Computed values

crystal & space group & theory & remark & formation energy [eV per atom] \\
\hline
Ba$_{2}$Mg$_{3}$Zn & R$\bar{3}$m & r²SCAN & - & -0.07 \\
Pt$_{2}$InSn & P4/mmm & LDA & - & -0.33 \\
CaZnGa$_{6}$ & P4/mmm & r2SCAN+D3(BJ) & doubtful: it includes the strain energy of another functional's geometry & -0.09 \\
Y$_{2}$Rh$_{3}$Ge & R$\bar{3}$m & WC & doubtful: it includes the strain energy of another functional's geometry & -0.91 \\
SrIrZn$_{2}$ & R3m & PBEsol & - & -0.24 \\
HfZrCSe & P6$_{3}$mc & LDA+SOC & doubtful: it includes the strain energy of another functional's geometry & -1.31 \\
W$_{2}$Si & I4/mcm & RPA@r2SCAN & - & -0.09 \\
Ta$_{4}$AsP$_{3}$ & Cm & AM05 & doubtful: it includes the strain energy of another functional's geometry & -0.91 \\
AgAlSiSe4 & I-4 & MACE-MPA-0 (machine-learned potential) & - & -0.54 \\
Ga$_{3}$AlP$_{3}$N & Pmm2 & BLYP & doubtful: it includes the strain energy of another functional's geometry & -0.45 \\
LaRu2BGe2 & P4/mmm & SOGGA & - & -0.62 \\
Nb$_{4}$TiCN$_{4}$ & P$\bar{6}$m2 & r²SCAN & - & -1.18 \\
PbAs2Te4 & R-3m & MS-B86bl & doubtful: it includes the strain energy of another functional's geometry & -0.08 \\
TiPt$_{6}$Pd & P4/mmm & MACE-MPA-0 (machine-learned potential) & - & -0.49 \\
RuRh2Al4 & Cmmm & r²SCAN & - & -0.85 \\
Mn$_{2}$FeB$_{2}$ & Cmmm & PET-OMat-S (machine-learned potential) & - & -0.36 \\